First-principles data

| Formula | Symmetry | Method | E<sub>form</sub> [eV/atom] |
|---|---|---|---|
| CaNi<sub>5</sub> | Imma, #74 | r²SCAN | -0.08 |
| NiRhIr<sub>2</sub> | C2/m, #12 | r²SCAN | 0.00 |
| KNa2Sn2I7 | Imm2 | r²SCAN+rVV10 | -0.99 |
| LiCu<sub>2</sub>Si | Fm-3m, #225 | r²SCAN | -0.21 |